Formula  Space group  System  Theory  Remark  Result
Pd4Si  Fdd2  Sn substituting for Si, 1 in 6  HSE06  doubtful: the cell isn't fully relaxed  density of states N(E) averaged over approximately E_F ± 0.4 eV 0.326 states/eV per atom
TaRuCoPt  Pmmm  zinc dopant on a cobalt site, 1 of 8 replaced  PBEsol  -  density of states N(E) averaged over approximately E_F ± 0.4 eV 0.720 states/eV per atom
NbRu₂Fe  P4/mmm  neutral niobium vacancy, 32-atom supercell  r2SCAN+rVV10  -  density of states N(E) averaged over approximately E_F ± 0.4 eV 0.471 states/eV per atom; spin polarization P close to the Fermi level 10.79 %; total magnetization of the cell 35.82 μB; largest local magnetic moment (spin contribution) 3.450 μB
ZrTaC₂  R3̄m  hafnium dopant on a zirconium site, 1 of 8 replaced  r2SCAN  -  density of states N(E) averaged over approximately E_F ± 0.4 eV 0.243 states/eV per atom